{"formula": "NbW2Mo", "sg": "F-43m", "xc": "HSE06 hybrid DFT", "remark": "doubtful: it includes the strain energy of another functional's geometry", "E_form [eV per atom]": -0.09}
{"formula": "TiW6", "sg": "R-3", "xc": "MS-PBEl", "remark": "doubtful: it includes the strain energy of another functional's geometry", "E_form [eV per atom]": -0.06}